Computed values

| Crystal | Case | Theory | Remark | Result |
|---|---|---|---|---|
| non-crystalline As-Te-Se (40 at.% Te and 10 at.% Se, balance As) | - | r2SCAN meta-GGA | a learned potential made the glass | zero-frequency dielectric constant 22.062 |
| non-crystalline SiCNH (atomic ratio Si:C:N:H = 17:23:18:42, ρ = 2.080 g/cm³) | - | r2SCAN+rVV10 | a learned potential made the glass | c_v (harmonic, 100 K) 0.264 J/g·K; c_v (harmonic, 150 K) 0.459 J/g·K; c_v (harmonic, 200 K) 0.641 J/g·K; c_v (harmonic, 250 K) 0.809 J/g·K; c_v (harmonic, 300 K) 0.962 J/g·K; c_v (harmonic, 400 K) 1.22 J/g·K |
| non-crystalline Te0.44Se0.38Ge0.18 | - | r2SCAN+rVV10 | a learned potential made the glass | volumetric mass density 4.94 g/cm³ |
| non-crystalline In0.55Ga0.17Zn0.17Si0.11O1.47 | - | r2SCAN+rVV10 | a learned potential made the glass; this method failed its lab check; its conductivities tend to be low | k_AF (T = 300 K) 0.729 W m⁻¹ K⁻¹; thermal diffusivity coefficient at 300 K 0.293 mm²/s |
| a-Ni-Ta (50 at.% Ta, balance Ni) | - | r2SCAN meta-GGA | a learned potential made the glass; some cells are partly ordered; this method failed its lab check | total thermal conductivity λ at T = 100 K 1.94 W m⁻¹ K⁻¹; total thermal conductivity λ at T = 150 K 2.76 W m⁻¹ K⁻¹; total thermal conductivity λ at T = 200 K 3.56 W m⁻¹ K⁻¹; total thermal conductivity λ at T = 250 K 4.34 W m⁻¹ K⁻¹; total thermal conductivity λ at T = 400 K 6.69 W m⁻¹ K⁻¹; total thermal conductivity λ at T = 500 K 8.27 W m⁻¹ K⁻¹ |
| non-crystalline SiH (atomic ratio Si:H = 92:8, ρ = 2.391 g/cm³) | - | r2SCAN+rVV10 | a learned potential made the glass | Young's modulus (Y) 115.505 GPa; average coordination number 4.005; average distance between bonded atoms 2.330 angstrom; ΔE_form 0.259 eV atom⁻¹; pressure (−Tr(σ)/3) 4.042 GPa |
| non-crystalline SiCNH (atomic ratio Si:C:N:H = 49:23:19:9, ρ = 2.643 g/cm³) | - | r2SCAN+rVV10 | a learned potential made the glass | high-frequency relative permittivity (ε_∞) 7.64; zero-frequency dielectric constant 12.5 |
| a-Co0.73Nb0.14Fe0.13 | - | r2SCAN meta-GGA | a learned potential made the glass | volumetric mass density 8.73 g/cm³ |
| amorphous HfAl2O5 | interstitial Al, mean over sites | HSE06 hybrid DFT | this method failed its lab check; a learned potential made the glass | effective correlation energy U for charge state +2 -0.38 eV |
| non-crystalline Te0.8S0.12Ga0.08 | - | r2SCAN+rVV10 | a learned potential made the glass | mass per unit volume 5.412 g/cm³; Young's modulus (Y) 20.207 GPa; average coordination number 2.397; average distance between bonded atoms 2.703 angstrom; ΔE_form -0.024 eV atom⁻¹ |
| non-crystalline Si0.47La0.27Y0.26O1.73 | - | a learned potential | - | density (d) 4.334 g/cm³; atomic density 70.255 atoms/nm³; average cation coordination 5.598 |
| amorphous Hf64Al29Zr7 oxide | - | r2SCAN+rVV10 | a learned potential made the glass; this method failed its lab check; its conductivities tend to be low | vibrational thermal conductivity at 600 K in the Allen–Feldman model 1.05 W m⁻¹ K⁻¹ |
| non-crystalline S0.58As0.32Ge0.1 | - | r2SCAN+rVV10 | a learned potential made the glass | volumetric mass density 3.05 g/cm³ |
| non-crystalline Al-O-N (42.9 at.% O and 14.3 at.% N, balance Al) | Cl at an interstitial site, averaged over sites | HSE06 hybrid DFT | this method missed its lab check in oxides; a learned potential made the glass | vertical (Franck–Condon) 0 → -1 transition level above the VBM 3.36 eV; vertical trap depth below the conduction band edge for q = 0 → -1 1.34 eV |
| non-crystalline Ti0.8Pb0.2Ox | - | r2SCAN+rVV10 | a learned potential made the glass | Cahill minimum lattice thermal conductivity at 300 K 0.96 W m⁻¹ K⁻¹; κ_min (Cahill-Pohl, high-T limit) 1.1 W m⁻¹ K⁻¹; longitudinal sound velocity 5.11 km s⁻¹; transverse acoustic velocity 2.70 km s⁻¹ |
| non-crystalline Al0.91Si0.09Ox | - | r2SCAN+rVV10 | a learned potential made the glass | c_v (harmonic, 500 K) 1.01 J/g·K; c_v (harmonic, 600 K) 1.07 J/g·K |
| amorphous Ag25Ge9Te66 | - | r2SCAN+rVV10 | a learned potential made the glass | c_v (harmonic, 500 K) 0.210 J/g·K; c_v (harmonic, 600 K) 0.211 J/g·K |
| non-crystalline silicon yttrium oxynitride (Si0.73Y0.27O0.782N0.722) | - | r2SCAN+rVV10 | a learned potential made the glass | volumetric mass density 3.61 g/cm³ |
| an amorphous solid of 55.0% SiO2, 25.0% Na2O, 11.0% CaO, 8.0% MgO, 1.0% Al2O3 by moles | - | r2SCAN+rVV10 | a learned potential made the glass; the cells have voids | ⟨Z*⟩ of Al 2.61 e; ⟨Z*⟩ of Ca 2.25 e; ⟨Z*⟩ of Mg 1.90 e; ⟨Z*⟩ of Na 1.06 e; ⟨Z*⟩ of O -1.64 e; ⟨Z*⟩ of Si 2.89 e |
| non-crystalline Si0.6Al0.27B0.13O1.8 | - | r2SCAN+rVV10 | a learned potential made the glass | Cahill minimum lattice thermal conductivity at 300 K 1.1 W m⁻¹ K⁻¹; κ_min (Cahill-Pohl, high-T limit) 1.3 W m⁻¹ K⁻¹; longitudinal sound velocity 6.06 km s⁻¹; transverse acoustic velocity 3.49 km s⁻¹ |
| amorphous Hf65Si30Zr5 oxide | - | r2SCAN+rVV10 | a learned potential made the glass | mass per unit volume 7.059 g/cm³; Young's modulus (Y) 115.643 GPa; average cation CN 5.655; average distance between bonded atoms 2.009 angstrom; ΔE_form -3.463 eV atom⁻¹ |
| non-crystalline Te0.79Si0.11Ge0.1 | - | r2SCAN+D3 | a learned potential made the glass | calculated band gap (tail states excluded) 0.997 eV |
| non-crystalline Hf0.76Ti0.13La0.11Ox | - | r2SCAN+rVV10 | a learned potential made the glass; this method failed its lab check; its conductivities tend to be low | vibrational thermal conductivity at 100 K in the Allen–Feldman model 0.406 W m⁻¹ K⁻¹; vibrational thermal conductivity at 150 K in the Allen–Feldman model 0.564 W m⁻¹ K⁻¹; vibrational thermal conductivity at 200 K in the Allen–Feldman model 0.685 W m⁻¹ K⁻¹; vibrational thermal conductivity at 250 K in the Allen–Feldman model 0.773 W m⁻¹ K⁻¹; vibrational thermal conductivity at 400 K in the Allen–Feldman model 0.917 W m⁻¹ K⁻¹; vibrational thermal conductivity at 500 K in the Allen–Feldman model 0.962 W m⁻¹ K⁻¹ |
| non-crystalline silicon barium boron oxynitride (Si0.53Ba0.31B0.16O0.839N0.514) | - | r2SCAN with HSE06's shift | a learned potential made the glass | calculated E_Tauc 4.954 eV; RI at 633 nm 1.761 |
| non-crystalline Te0.66S0.2Ge0.09Ag0.05 | - | r2SCAN+rVV10 | a learned potential made the glass; this method failed its lab check; its conductivities tend to be low | k_AF (T = 300 K) 0.144 W m⁻¹ K⁻¹; thermal diffusivity coefficient at 300 K 0.116 mm²/s |
| amorphous In81Mg19 oxide | - | r2SCAN+rVV10 | a learned potential made the glass; this method failed its lab check; its conductivities tend to be low | vibrational thermal conductivity at 100 K in the Allen–Feldman model 0.441 W m⁻¹ K⁻¹; vibrational thermal conductivity at 150 K in the Allen–Feldman model 0.585 W m⁻¹ K⁻¹; vibrational thermal conductivity at 200 K in the Allen–Feldman model 0.686 W m⁻¹ K⁻¹; vibrational thermal conductivity at 250 K in the Allen–Feldman model 0.756 W m⁻¹ K⁻¹; vibrational thermal conductivity at 400 K in the Allen–Feldman model 0.860 W m⁻¹ K⁻¹; vibrational thermal conductivity at 500 K in the Allen–Feldman model 0.890 W m⁻¹ K⁻¹ |
| amorphous Co62P24Y8Si6 | - | r2SCAN meta-GGA | a learned potential made the glass | c_v (harmonic, 100 K) 0.221 J/g·K; c_v (harmonic, 150 K) 0.313 J/g·K; c_v (harmonic, 200 K) 0.367 J/g·K; c_v (harmonic, 250 K) 0.398 J/g·K; c_v (harmonic, 300 K) 0.418 J/g·K; c_v (harmonic, 400 K) 0.440 J/g·K |
| non-crystalline O-Hf-Si (16.7 at.% Hf and 16.7 at.% Si, balance O) | In substitutional on Si, site-averaged, E_F at the VBM, chemical potentials from tetragonal In and elemental Si | r2SCAN meta-GGA | the same calculation in HSE06 failed its lab check; a learned potential made the glass | formation energy for q = 0 6.41 eV; formation energy for q = -1 6.97 eV; formation energy for q = -2 10.82 eV; formation energy for q = -3 14.42 eV |
| non-crystalline Te0.51As0.25Ge0.24 | - | r2SCAN+rVV10 | a learned potential made the glass; this method failed its lab check; its conductivities tend to be low | vibrational thermal conductivity at 600 K in the Allen–Feldman model 0.138 W m⁻¹ K⁻¹ |
| non-crystalline Te0.45Ge0.24Si0.16Sb0.15 | - | r2SCAN+rVV10 | a learned potential made the glass | volumetric mass density 5.11 g/cm³ |
| amorphous Ti50Ta26Zr24 oxide | - | r2SCAN+rVV10 | a learned potential made the glass | volumetric mass density 5.56 g/cm³ |
| non-crystalline Ta0.54Si0.34Ti0.12O2.27 | - | r2SCAN+rVV10 | a learned potential made the glass | mass per unit volume 5.417 g/cm³; Young's modulus (Y) 83.623 GPa; average cation CN 4.918; average distance between bonded atoms 1.841 angstrom; ΔE_form -3.014 eV atom⁻¹ |